O3TiTl2 [P2_1]; r²SCAN; crystallographic density D_x: 7.44 g/cm3; atomisation energy per atom: 4.92 eV per atom
H6LaNi2 [P6/mmm]; r²SCAN; crystallographic density D_x: 5.79 g/cm3; formation energy with respect to competing phases: -91 meV atom⁻¹; atomisation energy per atom: 3.49 eV per atom; D(E_F): 0.09 per eV per atom
C6Ga3Hf10Sn2 [P-6m2]; r²SCAN; crystallographic density D_x: 11.23 g/cm3; formation energy with respect to competing phases: 35 meV atom⁻¹; atomisation energy per atom: 6.77 eV per atom; D(E_F): 0.23 per eV per atom
AsHf4N4Te [Pmmm]; r²SCAN; crystallographic density D_x: 8.80 g/cm3; atomisation energy per atom: 6.54 eV per atom; D(E_F): 0.07 per eV per atom
Cs2Ge5Se7Y6 [P1]; r²SCAN; crystallographic density D_x: 4.80 g/cm3; formation energy with respect to competing phases: 177 meV atom⁻¹; atomisation energy per atom: 4.57 eV per atom; D(E_F): 0.13 per eV per atom
In3Li3S4Se4Zn2 [P2_1/m]; r2SCAN+rVV10; crystallographic density D_x: 4.18 g/cm3; formation energy with respect to competing phases: 39 meV atom⁻¹; atomisation energy per atom: 3.45 eV per atom
PdTi4Te8 [P-3m1]; r²SCAN; crystallographic density D_x: 6.29 g/cm3; formation energy with respect to competing phases: 76 meV atom⁻¹; atomisation energy per atom: 3.87 eV per atom; D(E_F): 0.69 per eV per atom
LaSnTaO6 [Pna21]; r²SCAN; crystallographic density D_x: 7.44 g/cm3; atomisation energy per atom: 6.54 eV per atom
BeCdTe4Zn2 [Pmc2_1]; r2SCAN+rVV10; crystallographic density D_x: 5.65 g/cm3; formation energy with respect to competing phases: 10 meV atom⁻¹; atomisation energy per atom: 2.81 eV per atom
La2ZnO4 [I4/mmm]; r²SCAN; crystallographic density D_x: 6.60 g/cm3; formation energy with respect to competing phases: 69 meV atom⁻¹; atomisation energy per atom: 5.99 eV per atom
olivine GeMg2O4; r2SCAN+rVV10; crystallographic density D_x: 4.08 g/cm3; atomisation energy per atom: 5.33 eV per atom; vs experiment: density 4.029 g/cm³ (olivine, single crystal, 298 K)
F48Mg8PbSi7 [R-3]; r²SCAN; crystallographic density D_x: 3.42 g/cm3; formation energy with respect to competing phases: 11 meV atom⁻¹; atomisation energy per atom: 4.90 eV per atom
Ag2GeO3 [Cmc2_1]; r2SCAN+rVV10; crystallographic density D_x: 6.64 g/cm3; formation energy with respect to competing phases: 61 meV atom⁻¹; atomisation energy per atom: 4.10 eV per atom
Pd5Te [C2/m]; r²SCAN; crystallographic density D_x: 11.43 g/cm3; formation energy with respect to competing phases: 25 meV atom⁻¹; atomisation energy per atom: 3.98 eV per atom; D(E_F): 0.71 per eV per atom
SiC2H4F4 [P-1]; r2SCAN+rVV10; crystallographic density D_x: 1.83 g/cm3; formation energy with respect to competing phases: 31 meV atom⁻¹; atomisation energy per atom: 4.64 eV per atom
MgSeO4·3H2O [P213]; r²SCAN; crystallographic density D_x: 2.55 g/cm3; formation energy with respect to competing phases: 23 meV atom⁻¹; atomisation energy per atom: 3.79 eV per atom
CuGaP4Si2 [I-4]; r²SCAN; crystallographic density D_x: 3.54 g/cm3; formation energy with respect to competing phases: -20 meV atom⁻¹; atomisation energy per atom: 4.06 eV per atom
Ir2La2O7 [Imma]; r²SCAN; crystallographic density D_x: 8.99 g/cm3; formation energy with respect to competing phases: 41 meV atom⁻¹; atomisation energy per atom: 6.00 eV per atom; D(E_F): 0.31 per eV per atom
F2Ge [P2_12_12_1]; r²SCAN; crystallographic density D_x: 3.75 g/cm3; formation energy with respect to competing phases: 12 meV atom⁻¹; atomisation energy per atom: 4.05 eV per atom; vs experiment: density 3.64 g/cm³ (orthorhombic, 298 K), cohesive energy 4.19 eV per atom (heats of formation)
SSeSn [P3m1]; r²SCAN; crystallographic density D_x: 4.88 g/cm3; formation energy with respect to competing phases: 14 meV atom⁻¹; atomisation energy per atom: 3.36 eV per atom
Ga3Zr [Pm-3m]; revTPSS; crystallographic density D_x: 7.44 g/cm3; D(E_F): 0.38 per eV per atom
Ni4TlPb4Bi8 [P21]; r²SCAN; crystallographic density D_x: 9.91 g/cm3; formation energy with respect to competing phases: 49 meV atom⁻¹; atomisation energy per atom: 2.94 eV per atom; D(E_F): 0.43 per eV per atom
CuRh2Te4 [C2/m]; r2SCAN+rVV10; crystallographic density D_x: 8.40 g/cm3; formation energy with respect to competing phases: 52 meV atom⁻¹; atomisation energy per atom: 4.04 eV per atom; D(E_F): 0.30 per eV per atom
H6Li2Si [P4_2/mnm]; r²SCAN; crystallographic density D_x: 1.10 g/cm3; atomisation energy per atom: 2.60 eV per atom
O6RbTaTe [P2/c]; r²SCAN; crystallographic density D_x: 5.98 g/cm3; formation energy with respect to competing phases: -82 meV atom⁻¹; atomisation energy per atom: 5.26 eV per atom
Cd3Nb2P6S6Ta7 [P-62m]; GGA-PBEsol; crystallographic density D_x: 8.47 g/cm3; formation energy with respect to competing phases: 24 meV atom⁻¹; D(E_F): 0.29 per eV per atom
O7ReSbZn [P-3]; r2SCAN+rVV10; crystallographic density D_x: 6.00 g/cm3; formation energy with respect to competing phases: 42 meV atom⁻¹; atomisation energy per atom: 4.91 eV per atom
AcB2CNi2 [I4/mmm]; r²SCAN; crystallographic density D_x: 8.50 g/cm3; formation energy with respect to competing phases: 61 meV atom⁻¹; atomisation energy per atom: 5.83 eV per atom; D(E_F): 0.34 per eV per atom
Co2Si2Y [I4/mmm]; r²SCAN; crystallographic density D_x: 6.06 g/cm3; formation energy with respect to competing phases: -97 meV atom⁻¹; atomisation energy per atom: 5.33 eV per atom; D(E_F): 0.43 per eV per atom
Ca11AgCo8Ge12O48 [C2]; r2SCAN+U; crystallographic density D_x: 4.74 g/cm3; formation energy with respect to competing phases: 20 meV atom⁻¹
N3Nb2Sn2Ti2 [P-3m1]; r²SCAN; crystallographic density D_x: 6.94 g/cm3; atomisation energy per atom: 5.86 eV per atom; D(E_F): 0.324 per eV per atom
Al15Cu15S29Te [Pm], spin-unpolarized; r²SCAN; crystallographic density D_x: 3.60 g/cm3; atomisation energy per atom: 4.27 eV per atom